rev-vdW-DF2//r2SCAN+rVV10 run on clean (0001) surface of ruthenium, reaction HfI4 → HfI3* + I* at a full inhibitor layer of trimethoxy(propyl)silane (bound by Si(nPr)(OMe)3 → SiC6H15O3* + ½ H2; 1.9 per nm²), 1.57 nm² cell (remark: not checked against measurements; other bonds change too; the inhibitors move aside, over an unknown barrier) finished: adsorbed-product state energy with respect to the isolated reactants = -2.84 eV
rev-vdW-DF2 run on the reaction SiH2I2* → SiHI2* + H* on Ni/Si-terminated NiSi(111) precovered with 2.6 Si per nm², 1.16 nm² cell (remark: not checked against measurements) finished: surface reaction energy ΔE, each adsorbate in its own cell = -0.73 eV
RPBE//rev-vdW-DF2 run on SiBr₂I* → SiBr₂* + I* on Si-terminated TiSi(210) (b < c < a) (remark: not checked against measurements) finished: surface reaction energy ΔE, each adsorbate in its own cell = 0.02 eV
optB88-vdW//rev-vdW-DF2 run on CH₂C(O)O* + O* → CHC(O)O* + OH* step on the (211) surface of Ir (remark: not checked against measurements) finished: surface reaction energy ΔE, each adsorbate in its own cell = 0.25 eV